First-principles data

The reaction O-Co(C5H5)* + H2O → O-Co(OH)* + CpH (co-reactant's ligand exchange; following O-H* + CoCp2 → O-Co(C5H5)* + CpH; the grafted Co is bonded to two O of the surface) on m-HfO2(-111) surface with mixed hydroxylation, 2.3 bridging and 2.3 terminal OH per nm² (1.31 nm² supercell) was studied in transition-state theory on ωB97M-V//r²SCAN+rVV10 (remark: r2SCAN+rVV10 missed its lab check on barriers; a spin crossing wasn't calculated; the barrier may be largely the molecule's release from another site; the products lie above the transition state), where its log10(rate/s⁻¹) per free site from the gas at 1 Torr, 400 °C equals 1.3, its log10[k(100 °C)/s⁻¹], starting from the adsorbed state equals -5.8, its log10[k(200 °C)/s⁻¹], starting from the adsorbed state equals -1.9, its log10[k(300 °C)/s⁻¹], starting from the adsorbed state equals 0.7 and its log10[k(400 °C)/s⁻¹], starting from the adsorbed state equals 2.5.
Within LAK on r²SCAN geometries, an O atom (bonded to 3 Ga; 3.77 Å from the defect) at an O vacancy holding one H (charge -1; as H on metal; the missing O was bonded to 3 Ga; nearest metals Ga at 1.9 Å, Ga at 1.9 Å, Ga at 2.0 Å, Ga at 2.6 Å and Ga at 3.2 Å) in am-Ga2O3 (remark: such values missed their lab check; a learned potential made the glass; metals trap two of the electrons) is found to have an electric quadrupole coupling constant C_Q of the O-17 nucleus of 4.67 MHz.
Within PBE0-D3(BJ)/SMD//B3LYP-D4, hydrolysis of Si(OSiH3)2(OH)–OH (a cluster mimicking SiO2) at the Si–O bond promoted by H3PO4(aq) (3 added explicit waters, c(etchant) = 1 mol/L, along the associative path) (remark: this method missed its lab check) is found to have a ΔG(separated reactants → reactant complex) at 25 °C of 4.3 kJ mol⁻¹, a G(TS1) − G(separated reactants) for Si–O formation at 25 °C of 71.0 kJ mol⁻¹, a ΔG(INT) vs. separated reactants (adduct, 25 °C) of 68.9 kJ mol⁻¹, a ΔG_TS2 (Si-O breaking + 2 H transfers, T = 25 °C, relative to the free reactants) of 77.3 kJ mol⁻¹ and a ΔGPC relative to isolated reactants (T = 25 °C) of 20.5 kJ mol⁻¹.
An O atom (bonded to 1 Ga and 3 Zn at 1.88 to 2.13 Å) in a-Ga-Zn-O (cation ratio Ga:Zn = 1:1) (pristine, quenched model 3) was studied in HSE06 on r²SCAN geometries (remark: such values missed their lab check; a learned potential made the glass), where its electric quadrupole coupling constant C_Q of the O-17 nucleus equals -1.72 MHz.
Within r²SCAN+rVV10//rev-vdW-DF2, CH2CHCHCH2* → CH2CHCHCH* + H* on the Al-terminated Ni2Al3(10-11) surface (remark: not checked against measurements) is found to have a ΔE_rxn (species adsorbed separately) of 0.48 eV.
Within r²SCAN on HSE06 geometries, a defect pair of In on the Sn site and In on the Sn site in rutile SnO2 (#136) (charge 0, spin 1, about Cs symmetry, nucleus: In with 6 O at 2.07 to 2.23 Å, part of the defect, 2.23 Å from the atom with the most spin) is found to have a quadrupolar coupling constant CQ of ¹¹⁵In of -108 MHz and a net spin within the atom's Voronoi cell of -0.006 electrons.
Within DFT (r2SCAN), an O atom (bonded to 1 In, 1 Ga and 2 Zn; 2.92 Å from the defect) at an O vacancy (charge 0; the missing O was bonded to 2 In and 2 Zn; nearest metals In at 1.8 Å, In at 1.9 Å, Zn at 2.0 Å, Zn at 2.6 Å and Ga at 3.7 Å) in amorphous In-Ga-Zn oxide (In:Ga:Zn = 5:1:6) (remark: not checked against measurements; a learned potential made the glass; with the core hole its sign may differ) is found to have an initial-state ΔBE(O 1s) vs. the O mean in the defect-free film of 0.60 eV and a change in the atom's initial-state O 1s binding energy on introducing the defect of 0.11 eV.
Within hybrid DFT (HSE06), a defect pair of La on the Al site and a missing O atom in alpha-Al2O3 (#167) (charge -1, spin 1/2, about C1 symmetry, nucleus: Al with 5 O at 1.85 to 2.08 Å, 2.85 Å from the atom with the most spin) (remark: the isotropic part lacks core polarization) is found to have a smallest-magnitude principal component of A(²⁷Al) of 221 MHz, a ²⁷Al principal hyperfine constant Aii (middle in magnitude) of 223 MHz and a ²⁷Al principal hyperfine constant Aii (largest in magnitude) of 250 MHz.
Be_W in a-W39Si23N38 (site average) was studied in DFT (r2SCAN) (remark: not checked against measurements; a learned potential made the glass; some hops differ from the host atom's; only 2 sites gave a value; sites were chosen for an easy hop of the host's atom), where its impurity–vacancy binding energy with a neighboring V_W (positive values mean attraction) equals 0.02 eV and its vacancy-hop activation energy relative to W self-diffusion (migration barrier difference minus binding energy) equals -1.18 eV.
The recoil ejection of Ag from the surface of clean Ag(100) (θ = 0° kick along the outward normal to the uppermost atom (Ag, 8 Ag-Ag bonds), 1.33 nm² cell, 0 K) was studied in r²SCAN+rVV10 on r²SCAN geometries (remark: the same calculation in r2SCAN missed its lab check on differences between elements' cohesive energies), where its energy cost of removing a neutral silver atom with all atomic positions fixed equals 3.71 eV.
Within DFT (r2SCAN), Cl on the O site in cuprite Cu2O (spin-polarized, total moment 0 μB at charge state +1 and 1 μB at charge state 0) (remark: it has rearranged away from the named sites; one charge is never the lowest (negative U); one charge would lose its carrier to a band) is found to have a mass-weighted structural difference ΔQ = (Σ mi ΔR_i²)^½ between charge states +1 and 0 of 19.11 amu^½ Å and a maximum atomic displacement between charge states +1 and 0 of 1.24 angstrom.
Within r²SCAN+rVV10//rev-vdW-DF2, the reaction N2H4* → NH2NH* + H* on Mo(321) precovered with 2.4 (Cp) per nm² (1.67 nm² cell) (remark: the same calculation in rev-vdW-DF2 missed its lab check on clean surfaces' barriers; the layer has a lower arrangement that the search missed) is found to have an energy barrier for the surface reaction from the adsorbed initial state of 0.40 eV and a reverse activation barrier from the separately adsorbed products of 1.36 eV.
Within r²SCAN on HSE06 geometries, a defect pair of B on the C site and Sc on the Si site in 4H-SiC (4H polytype, charge -1, spin 1/2, on the hexagonal site of C and the quasi-cubic site of Si, about Cs symmetry, nucleus: Si with 4 C at 1.88 to 1.89 Å, 3.28 Å from the atom with the most spin) (remark: the isotropic part lacks core polarization) is found to have an isotropic hyperfine constant a(²⁹Si) of -14.4 MHz and an axial spin-dipolar term b of the ²⁹Si A-tensor (A∥ = a_iso + 2b) of -0.80 MHz.
Within PBEsol ΔSCF on r²SCAN geometries, a Ti atom (bonded to 5 N at 1.99 to 2.16 Å; 2.2 Å from the defect's centre; in the electrode's outer plane) at C on O's site (in the electrode's outer plane) in a stack of amorphous Ta2O5 capacitor with TiN(001) electrodes and 5.2 excess O atoms per nm² (remark: atoms' shifts narrowly missed their lab check; one small model of the interface; includes a wider rearrangement of the stack; atoms move off their sites) is found to have a Ti 2p CLS vs. the same atom with the defect absent of -0.50 eV, an initial-state contribution to the Ti 2p core-level shift relative to the same atom without the defect of -0.50 eV and a screening part of the defect-induced Ti 2p core-level shift (same atom, with vs. without the defect) of 0.00 eV.
A defect pair of Mg on the Hf site and N on the O site in HfZrO4 (#7) (polar orthorhombic phase, Hf and Zr in alternate (001) planes, charge +3, at a 3-fold site of O, C1 symmetry, atom: the defect's N, with 2 O, 1 Hf and 1 Mg as neighbours) was studied in DFT (r2SCAN), where its single-atom spring constant k_max along the stiffest direction with all other atoms clamped equals 55.7 eV/Å², its middle eigenvalue of the on-site force-constant matrix with all other atoms held fixed equals 51.4 eV/Å² and its on-site force constant along the softest direction (all other atoms fixed) equals 9.82 eV/Å².
Within ωB97M-V//r²SCAN+rVV10, clean beta-phase Si3N4(10-10) substrate after BCl3 adsorption (adsorbed as the whole molecule, 0.76 per square nanometre) (remark: not checked against measurements; at best metastable, as a reacted form is lower in r2SCAN+rVV10; a bond of the surface opens) is found to have an E_ads (negative for stable adsorption) of -1.23 eV.